First-principles data

HSE predicts that S_O in wurtzite ZnO (P6_3mc, hexagonal) (charge +1, spin 1/2, about C1 symmetry, nucleus: Zn with 3 O at 1.95 to 1.96 Å and 1 S at 2.26 Å, 2.26 Å from the atom with the most spin) (remark: this charge is never the stable one; not fully relaxed; probably depends on the cell's size; sensitive to the k-mesh) has a quadrupole coupling eQVzz/h of ⁶⁷Zn of 13.1 MHz, a field-gradient asymmetry η of 0.09, a net spin on the atom (in its Voronoi cell) of 0.005 electrons, a net s spin on the atom (in its PAW sphere) of -0.002 electrons, a net p spin on the atom (in its PAW sphere) of -0.003 electrons and a net d spin on the atom (in its PAW sphere) of 0.010 electrons.
DD-PBE0 on HSE06 geometries gives Zn_Al–Si_Al in α-Al2O3 (R-3c, rhombohedral) (charge -1, spin 1/2, about C1 symmetry, nucleus: Zn with 6 O at 1.92 to 2.20 Å, part of the defect, 3.48 Å from the atom with the most spin) (remark: this charge is never the stable one) a quadrupole coupling eQVzz/h of ⁶⁷Zn of 17.6 MHz and a net spin on the atom (in its Voronoi cell) of 0.003 electrons.